First-principles data

trigonal Cd₂HgSe₃ (cadmium mercury selenide) (space group P3m1) by DFT-PBE -> E_form -0.48 eV/atom
NbV2Si6 (space group C222) by DFT-PBE -> E_form -0.48 eV/atom